| Formula | Case | Method | Remark | Lower limit of log10 of the uptake rate on Ru(0001) over that on SiOCH (150 °C) | Upper limit of log10 of the uptake rate on Ru(0001) over that on SiOCH (150 °C) |
|---|---|---|---|---|---|
| bare Ru(0001) vs. methylated amorphous SiO2 standing in for SiOCH, σ(Si-CH3) = 2.8 nm⁻², σ(OH) = 1.4 nm⁻² | initial uptake of bis(ethylcyclopentadienyl)ruthenium after the inhibitor chlorotrimethylsilane (100 Pa; a full layer wherever it stays), p_precursor = 10 Pa | transition-state theory on rev-vdW-DF2//r2SCAN+rVV10 (no better than guessing on published processes) | this method missed its lab check on sticking probabilities; first steps on ideal surfaces, not a film's selectivity; one patch of a glass that a learned potential made; the limits are for a further step that takes 1 s or no time; the slab may have a lower form; this approach missed its lab check on selectivity; uptake on Ru(0001) may be too high; uptake on SiOCH may be too high | 19.1 | 22.0 |